Computed values

Q: What does r2SCAN meta-GGA give for RuNbTa (space group Fmm2)?
A: The ρ is 12.57 g/cm³, the average nearest-neighbor distance is 2.754 angstrom, the average distance between Ta and its 14 nearest neighbours is 2.964 angstrom and the average distance between Nb and its 14 nearest neighbours is 2.968 angstrom.

Q: What does HSE06 hybrid DFT give for TiZrAg2Y2S8 (space group C2/m)?
A: The ρ is 4.089 g/cm³, the average nearest-neighbor distance is 2.517 angstrom, the unit cell dimension a is 13.15 angstrom, the length of lattice vector b is 7.865 angstrom, the lattice parameter c is 7.460 angstrom and the interaxial angle β in the conventional cell is 123.9 deg.

Q: What does r2SCAN meta-GGA give for Nb2TiZr3Sb2 (space group I4mm)?
A: The ρ is 7.633 g/cm³, the average nearest-neighbor distance is 2.980 angstrom, the unit cell dimension a is 5.130 angstrom, the lattice parameter c is 12.41 angstrom, the average distance between Ti and its 10 nearest neighbours is 3.003 angstrom and the average distance between Zr and its 10 nearest neighbours is 3.025 angstrom.

Q: What does r2SCAN meta-GGA give for Cu3SeSCl2 (space group C2)?
A: The ρ is 4.163 g/cm³, the average nearest-neighbor distance is 2.226 angstrom, the unit cell dimension a is 11.85 angstrom, the length of lattice vector b is 8.413 angstrom, the lattice parameter c is 8.400 angstrom and the interaxial angle β in the conventional cell is 134.8 deg.